{"formula": "MgMoO₄", "sg": "No. 2", "xc": "r2SCAN", "net spin moment [μB per atom]": 0.00}
{"formula": "Sc₂HfSi", "sg": "No. 81", "xc": "r2SCAN", "net spin moment [μB per atom]": 0.00}
{"formula": "Y2PtSe5", "sg": "P21/m", "xc": "r²SCAN+rVV10", "net spin moment [μB per atom]": 0.00}
{"formula": "ZnSc2GeO6", "sg": "P21/m", "xc": "r²SCAN+U", "net spin moment [μB per atom]": 0.00}
{"formula": "Sr₃HfO₅", "sg": "No. 129", "xc": "r2SCAN", "net spin moment [μB per atom]": 0.00}
{"formula": "Ti3NbGe2", "sg": "Amm2", "xc": "r2SCAN", "net spin moment [μB per atom]": 0.00}
{"formula": "Cr₂Ga₃Si", "sg": "No. 5", "xc": "r2SCAN", "net spin moment [μB per atom]": 0.01}
{"formula": "Mn₂RhIr", "sg": "No. 123", "xc": "r2SCAN", "net spin moment [μB per atom]": 0.00}